DFT results

Within AM05, the (001) surface plane of NiCu (space group C2/m) (12.6 Å film) is found to have a density of states within about 0.2 eV of the Fermi energy of 1.186 states/eV per atom.
The (001) surface plane of CrB-type SrSi (space group Cmcm) (8.1 Å film) was studied in DFT (PBE), where its density of states within about 0.2 eV of the Fermi energy equals 0.655 states/eV per atom.
A freestanding sheet of NbO2 (space group P63/mmc) (1 layer) was studied in PBE+D3(BJ), where its density of states within about 0.2 eV of the Fermi energy equals 0.776 states/eV per atom.
The (001) surface plane of pyrite-type SiP2 (5.7 Å film) was studied in optB86b-vdW, where its density of states within about 0.2 eV of the Fermi energy equals 0.104 states/eV per atom.
Within DFT (PBE), Ti3Co2NiSi3 (space group Amm2) is found to have a density of states within about 0.2 eV of the Fermi energy of 0.781 states/eV per atom, a Voigt–Reuss–Hill shear modulus of 101.9 GPa and a Hill-averaged Young's modulus of 257.6 GPa.
Within r2SCAN+SOC, W3Ge2Si4 (space group C2/m) (remark: doubtful) is found to have a density of states within about 0.2 eV of the Fermi energy of 0.094 states/eV per atom.
The (100) surface plane of ZrTiCoSi2 (space group I-4m2) (7.6 Å film) was studied in DFT (PBEsol), where its density of states within about 0.2 eV of the Fermi energy equals 0.761 states/eV per atom, its spin polarisation near the Fermi level equals -13.77 % and its maximum local spin moment equals 0.398 μ_B.
The (100) surface of Ca2Au2Pb (space group P4/mbm) (7.8 Å film) was studied in PBE+D3 (remark: doubtful), where its density of states within about 0.2 eV of the Fermi energy equals 0.557 states/eV per atom.
The (110) surface plane of Fe4CoPt5 (space group P4/mmm) (3.8 Å film) was studied in DFT (PBEsol), where its density of states within about 0.2 eV of the Fermi energy equals 1.011 states/eV per atom, its spin polarisation near the Fermi level equals -60.40 % and its maximum local spin moment equals 3.093 μ_B.
Within DFT (PBEsol), the (10-10) surface plane of HfNbC2 (space group R-3m) (5.5 Å film) is found to have a density of states within about 0.2 eV of the Fermi energy of 0.573 states/eV per atom.
The (010) surface of HfNbN2 (space group C2/m) (7.7 Å film) was studied in DFT (PBE), where its density of states within about 0.2 eV of the Fermi energy equals 0.607 states/eV per atom.
Within DFT (PBEsol), the (11-20) surface plane of GaAlPSb (space group R3m) (6.1 Å film) is found to have a density of states within about 0.2 eV of the Fermi energy of 0.241 states/eV per atom.
Within DFT (PBE), the (110) surface plane of NiAl4 (space group I4/m) (17.3 Å film) is found to have a density of states within about 0.2 eV of the Fermi energy of 0.489 states/eV per atom.
Within DFT (PBEsol), the (0001) surface of hcp Li (space group P63/mmc) (20.0 Å film) is found to have a density of states within about 0.2 eV of the Fermi energy of 0.505 states/eV per atom.
Within r2SCAN+rVV10, the (001) surface plane of Al2Cu (space group C2/m) (9.0 Å film) is found to have a density of states within about 0.2 eV of the Fermi energy of 0.325 states/eV per atom.
Within optB88-vdW, the (110) surface plane of TiWSi4 (space group F222) (8.1 Å film) is found to have a density of states within about 0.2 eV of the Fermi energy of 0.500 states/eV per atom.
Within DFT (PBE), the (110) surface plane of B2 AlPd (space group Pm-3m) (6.5 Å film) is found to have a density of states within about 0.2 eV of the Fermi energy of 0.420 states/eV per atom.
Within DFT (r2SCAN), the (100) surface plane of TaNbAsP (space group Imm2) (5.1 Å film) is found to have a density of states within about 0.2 eV of the Fermi energy of 0.719 states/eV per atom.
Within DFT (PBE), the (001) surface of Ag2CuAl2 (space group Immm) (13.6 Å film) (remark: doubtful) is found to have a density of states within about 0.2 eV of the Fermi energy of 0.486 states/eV per atom.
YRu2Si2 (space group I4/mmm) was studied in DFT (PBEsol), where its density of states within about 0.2 eV of the Fermi energy equals 0.531 states/eV per atom.
The (100) surface of CaCoNiAs2 (space group I-4m2) (6.0 Å film) was studied in DFT (PBEsol), where its density of states within about 0.2 eV of the Fermi energy equals 0.690 states/eV per atom and its maximum local spin moment equals 0.000 μ_B.
The (11-20) surface plane of WMo6 (space group R-3) (5.9 Å film) was studied in DFT (r2SCAN), where its density of states within about 0.2 eV of the Fermi energy equals 0.944 states/eV per atom.
The (111) surface plane of face-centered cubic Pd (13.4 Å film) was studied in PW91, where its density of states within about 0.2 eV of the Fermi energy equals 2.071 states/eV per atom.
1T-PtSe2 was studied in optB88-vdW, where its density of states within about 0.2 eV of the Fermi energy equals 0.193 states/eV per atom.
A freestanding sheet of TiSnS4 (space group P2/m) (1 layer) was studied in DFT (PBE), where its density of states within about 0.2 eV of the Fermi energy equals 0.131 states/eV per atom.
The (100) surface plane of SrAl4 (space group I4/mmm) (8.8 Å film) was studied in DFT (PBE), where its density of states within about 0.2 eV of the Fermi energy equals 0.429 states/eV per atom.
Within DFT (PBE), Ru2Al3 (space group I4/mmm) is found to have a density of states within about 0.2 eV of the Fermi energy of 0.270 states/eV per atom.
Within PBE+D3(BJ), a freestanding sheet of Ta2ZnS4 (space group P-3m1) (2 layers) (remark: doubtful) is found to have a density of states within about 0.2 eV of the Fermi energy of 0.106 states/eV per atom.
Within DFT (PBEsol), L12 AuTi3 is found to have a density of states within about 0.2 eV of the Fermi energy of 1.575 states/eV per atom.
The (100) surface plane of CoNi6 (space group C2/m) (14.9 Å film) was studied in DFT (r2SCAN), where its density of states within about 0.2 eV of the Fermi energy equals 1.094 states/eV per atom, its spin polarisation near the Fermi level equals -73.09 % and its maximum local spin moment equals 1.924 μ_B.
The (11-20) surface plane of TiV3Al2C2 (space group P3m1) (4.4 Å film) was studied in DFT (PBEsol), where its density of states within about 0.2 eV of the Fermi energy equals 0.560 states/eV per atom.
Within DFT (LDA), a freestanding sheet of TiSn2Se6 (space group C2/m) (1 layer) is found to have a density of states within about 0.2 eV of the Fermi energy of 0.270 states/eV per atom.